r²SCAN gives hexagonal HfMoN2 (P-6m2, #187) a density of states within about 0.4 eV of the Fermi energy of 0.418 states/eV per atom and a frequency of the highest optical mode at Γ in the computed cell of 611.1 1/cm.
HSEsol+SOC gives tetragonal Ru3RhSn8 (P422, #89) (+1% biaxial strain in the (100) plane) an average volume per atom of 19.1 A^3/atom.